Simulation summary

According to r²SCAN, the Pb3S2Se(010) surface (P2_1/m, monoclinic) (d_slab = 8.4 Å) has a theoretical band gap of 1.6 eV.

According to HSE06, AlCuF6 (R-3, rhombohedral) has a theoretical band gap of 3.7 eV.

At the HSE06 level, MoNb3CN2 (Immm, orthorhombic) shows a theoretical band gap of 0.0 eV.

At the PBEsol+DMFT level, the β-CrRbCl3(100) surface (C2/m, monoclinic) (d_slab = 12.0 Å) (remark: not the ground state; doubtful: the cells may differ in a second way, such as a distortion that only some of them made, so their differences needn't come from the stated change) shows a theoretical band gap of 1.9 eV.

According to HSE06, the CoHf2N2(001) surface (I4/mmm, tetragonal) (d_slab = 17.4 Å) has a theoretical band gap of 0.0 eV.

According to PBEsol, the (100) surface of V5Pd (C2/m) (13.3 Å film) has a theoretical band gap of 0.0 eV.

According to evGW@r²SCAN, GaTl2Cs3O6 (C2/m, monoclinic) has a theoretical band gap of 2.6 eV.

At the r²SCAN+D3(BJ) level, Bi2BaO4 (C2/m, monoclinic) shows a theoretical band gap of 3.1 eV.

At the HSE06 level, the SnAg2BeSe4(100) surface (I-4, tetragonal) (d_slab = 8.8 Å) shows a theoretical band gap of 1.8 eV.

At the HSE06 level, Cu2AgAsSe4 (Fmm2, orthorhombic) (remark: doubtful) shows a theoretical band gap of 0.6 eV.

At the HSE06 level, the SrCF(010) surface (C2/m, monoclinic) (d_slab = 4.1 Å) shows a theoretical band gap of 4.6 eV.

According to HISS, the (100) surface of In3BiTe4 (I4/mmm) (15.6 Å film) has a theoretical band gap of 0.0 eV.